First-principles data

Compound, Space group, Theory, Mean atomic volume [Å3/atom]
orthorhombic GdRhTe, Pnma, r²SCAN, 22
orthorhombic NaPtCu, Imma, r²SCAN+rVV10, 16
Pd7Se4, P21212, r²SCAN+rVV10, 17
ZnAuInSe3, Cm, r²SCAN+rVV10, 26